First-principles data

| compound | space group | system | method | remark | result |
|---|---|---|---|---|---|
| wurtzite ZnO | No. 186 | zinc-site manganese, minimum-energy configuration at every charge state | DFT-HSE06 | not checked against measurements | relaxation volume (charge +2, Fermi level at the valence band top) 5.7 Å³; relaxation volume (charge +2, Fermi level at the conduction band bottom) 10.9 Å³; slope of the formation energy with tensile biaxial strain in the (001) plane (charge +2, Fermi level at the valence band top) -111 meV/%; slope of the formation energy with tensile strain under uniaxial stress along [100] (charge +2, Fermi level at the valence band top, minimum over orientations) -59 meV/%; slope of the formation energy with tensile strain under uniaxial stress along [100] (charge +2, Fermi level at the valence band top, maximum over orientations) -18 meV/% |
| 4H-SiC | - | silicon-site calcium, minimum-energy configuration at every charge state | DFT-HSE06 | not checked against measurements | relaxation volume (charge -2, Fermi level at the valence band top) 15.0 Å³; relaxation volume (charge -2, Fermi level at the conduction band bottom) 14.3 Å³; slope of the formation energy with tensile biaxial strain in the (001) plane (charge -2, Fermi level at the valence band top) -382 meV/%; slope of the formation energy with tensile strain under uniaxial stress along [100] (charge -2, Fermi level at the valence band top) -151 meV/% |
| CoSi2 | Fm-3m | Cr on Si's site | DFT-r2SCAN | - | relaxation volume (192-site supercell) 0.4 Å³; distance from the defect atom to the nearest Co atom 2.26 Å; Bader charge of the Cr defect atom 0.84 e |
| beta-Ga2O3 | C2/m | vacancy of O next to a vacancy of O, in its lowest form at each charge | DFT-r2SCAN | not checked against measurements | relaxation volume (charge 0) -5.3 Å³; slope of the formation energy with tensile biaxial strain in the (001) plane (charge 0) 177 meV/%; slope of the formation energy with tensile strain under uniaxial stress along [100] (charge 0) -77 meV/% |
| diamond (C) | - | interstitial manganese, at the lowest point of the migration energy curve | DFT-r2SCAN | this method missed its lab check | relaxation volume (charge 0) 16.2 Å³ |
| HfO₂ | No. 29 | hafnium-site magnesium paired with oxygen-site nitrogen, minimum-energy configuration at every charge state | DFT-HSE06 | not checked against measurements | relaxation volume (charge +2, Fermi level at the valence band top) 3.7 Å³; relaxation volume (charge +2, Fermi level at the conduction band bottom) 6.5 Å³ |
| corundum (Al₂O₃) | - | aluminum-site rhodium, minimum-energy configuration at every charge state | DFT-HSE06 | not checked against measurements | relaxation volume (charge -1, Fermi level at the valence band top) 9.4 Å³; relaxation volume (charge -1, Fermi level at the conduction band bottom) 1.2 Å³ |
| β-Si₃N₄ | - | silicon-site carbon paired with nitrogen-site oxygen, minimum-energy configuration at every charge state | DD-r2SCAN | not checked against measurements | relaxation volume (charge 0) -5.5 Å³ |
| monoclinic ZrO2 | P21/c | interstitial O next to interstitial O, in its lowest form at each charge | DFT-r2SCAN | not checked against measurements | relaxation volume (charge +2, Fermi level at the valence band top) 8.7 Å³; relaxation volume (charge +2, Fermi level at the conduction band bottom) 8.9 Å³; slope of the formation energy with tensile biaxial strain in the (001) plane (charge +2, Fermi level at the valence band top) -68 meV/%; slope of the formation energy with tensile strain under uniaxial stress along [100] (charge +2, Fermi level at the valence band top) -4 meV/% |
| HfZrO4 | Pc | Al on Zr's site next to a vacancy of O, an ordered alloy, in its lowest form at each charge | DFT-HSE06 | not checked against measurements | relaxation volume (charge +1, Fermi level at the valence band top) -0.2 Å³; relaxation volume (charge +1, Fermi level at the conduction band bottom) 1.5 Å³; slope of the formation energy with tensile biaxial strain in the (001) plane (charge +1, Fermi level at the valence band top) 22 meV/%; slope of the formation energy with tensile strain under uniaxial stress along [100] (charge +1, Fermi level at the valence band top) -23 meV/% |
| InGaZnO4 | P2/m | vacancy of O next to a vacancy of Zn, with its cations ordered, in its lowest form at each charge | DFT-r2SCAN | not checked against measurements | relaxation volume (charge +2, Fermi level at the valence band top) 2.9 Å³; relaxation volume (charge +2, Fermi level at the conduction band bottom) 9.3 Å³; slope of the formation energy with tensile biaxial strain in the (001) plane (charge +2, Fermi level at the valence band top) -29 meV/%; slope of the formation energy with tensile strain under uniaxial stress along [100] (charge +2, Fermi level at the valence band top) -75 meV/% |
| wurtzite GaN | - | interstitial platinum, minimum-energy configuration at every charge state | DD-r2SCAN | not checked against measurements | relaxation volume (charge +2, Fermi level at the valence band top) 22.7 Å³; relaxation volume (charge +2, Fermi level at the conduction band bottom) 34.7 Å³; slope of the formation energy with tensile biaxial strain in the (001) plane (charge +2, Fermi level at the valence band top) -457 meV/%; slope of the formation energy with tensile strain under uniaxial stress along [100] (charge +2, Fermi level at the valence band top, minimum over orientations) -157 meV/%; slope of the formation energy with tensile strain under uniaxial stress along [100] (charge +2, Fermi level at the valence band top, maximum over orientations) -148 meV/% |
| cubic ZnS | - | vacant sulfur site paired with interstitial hydrogen, minimum-energy configuration at every charge state | DFT-HSE06 | not checked against measurements | relaxation volume (charge +1, Fermi level at the valence band top) 2.7 Å³; relaxation volume (charge +1, Fermi level at the conduction band bottom) 12.8 Å³; slope of the formation energy with tensile biaxial strain in the (001) plane (charge +1, Fermi level at the valence band top, minimum over orientations) -28 meV/%; slope of the formation energy with tensile biaxial strain in the (001) plane (charge +1, Fermi level at the valence band top, maximum over orientations) 25 meV/%; slope of the formation energy with tensile strain under uniaxial stress along [110] (charge +1, Fermi level at the valence band top, minimum over orientations) -20 meV/%; slope of the formation energy with tensile strain under uniaxial stress along [110] (charge +1, Fermi level at the valence band top, maximum over orientations) 45 meV/% |
| body-centered cubic Mo | - | substitutional beryllium | DFT-r2SCAN | the same calculation in PBEsol missed its lab check | relaxation volume -5.0 Å³; slope of the formation energy with tensile biaxial strain in the (110) plane 95 meV/%; slope of the formation energy with tensile strain under uniaxial stress along [100] 43 meV/% |
| α-quartz SiO₂ | - | oxygen-site fluorine paired with a vacant oxygen site, minimum-energy configuration at every charge state | DD-r2SCAN | not checked against measurements | relaxation volume (charge 0) 0.1 Å³ |
| CuAu-I ordered InGaAs2 | P-4m2 | As on Ga's site, an ordered alloy, in its lowest form at each charge | DD-r2SCAN | not checked against measurements | relaxation volume (charge 0) 12.2 Å³; slope of the formation energy with tensile biaxial strain in the (001) plane (charge 0) -72 meV/%; slope of the formation energy with tensile strain under uniaxial stress along [100] of the tetragonal cell (charge 0) -36 meV/% |
| NiSi₂ | No. 225 | interstitial hydrogen | DFT-r2SCAN | the real crystal may never be dilute in its defects; another form may be the real one | relaxation volume (192-site supercell) -0.6 Å³; distance from the defect atom to the nearest Si atom 2.28 Å; Bader charge of the H defect atom -0.44 e |
| TiN | No. 225 | I trapped at a vacancy of N, 6 Ti and 12 N around the iodine atom | DFT-r2SCAN | rough, from a coarse k-mesh | relaxation volume 24.3 Å³ |
| theta-TaN | No. 187 | tantalum-site sulfur | DFT-r2SCAN | not checked against measurements | relaxation volume 2.3 Å³; slope of the formation energy with tensile biaxial strain in the (001) plane -105 meV/%; slope of the formation energy with tensile strain under uniaxial stress along [100] -37 meV/% |
| Cu | Fm-3m | Sc on Cu's site | RPBE | the same calculation in PBEsol missed its lab check | relaxation volume 9.9 Å³; slope of the formation energy with tensile biaxial strain in the (111) plane -100 meV/%; slope of the formation energy with tensile strain under uniaxial stress along [100] -14 meV/% |
| diamond cubic Si | - | interstitial iron, minimum-energy configuration at every charge state | DFT-r2SCAN | - | relaxation volume (charge +1, Fermi level at the valence band top) 3.8 Å³; relaxation volume (charge +1, Fermi level at the conduction band bottom) 0.9 Å³; slope of the formation energy with tensile biaxial strain in the (001) plane (charge +1, Fermi level at the valence band top) -29 meV/%; slope of the formation energy with tensile strain under uniaxial stress along [110] (charge +1, Fermi level at the valence band top, minimum over orientations) -16 meV/%; slope of the formation energy with tensile strain under uniaxial stress along [110] (charge +1, Fermi level at the valence band top, maximum over orientations) -11 meV/% |
| wurtzite AlN | P63mc | Ru on Al's site, in its lowest form at each charge | DFT-r2SCAN | not checked against measurements | relaxation volume (charge 0) 4.6 Å³; slope of the formation energy with tensile biaxial strain in the (001) plane (charge 0) -181 meV/%; slope of the formation energy with tensile strain under uniaxial stress along [100] (charge 0, minimum over orientations) -82 meV/%; slope of the formation energy with tensile strain under uniaxial stress along [100] (charge 0, maximum over orientations) -29 meV/% |
| BN | F-43m | interstitial Na, in the lowest form on its migration path | DFT-PBEsol | not checked against measurements | relaxation volume (charge +1, Fermi level at the valence band top) 13.3 Å³; relaxation volume (charge +1, Fermi level at the conduction band bottom) 13.8 Å³ |
| B1 MgO | - | magnesium-site platinum, minimum-energy configuration at every charge state | DFT-r2SCAN | not checked against measurements | relaxation volume (charge +2, Fermi level at the valence band top) 5.5 Å³; relaxation volume (charge +2, Fermi level at the conduction band bottom) 25.1 Å³; slope of the formation energy with tensile biaxial strain in the (001) plane (charge +2, Fermi level at the valence band top) -79 meV/%; slope of the formation energy with tensile strain under uniaxial stress along [110] (charge +2, Fermi level at the valence band top) -37 meV/% |
| Ta2N | P-31m | Ta migration by the vacancy mechanism, self-diffusion | DFT-r2SCAN | - | relaxation volume (in the lowest state) -3.9 Å³; relaxation volume (at the transition state) -0.6 Å³ |